[r2SCAN meta-GGA] NaNb2O4Br3 [Cmm2]: theoretical band gap = 1.0 eV
[r²SCAN+rVV10] Si10N13 [P-6]: density = 3.30 g/cm³, energy above competing phases = 96 meV/atom, cohesive energy = 6.04 eV/atom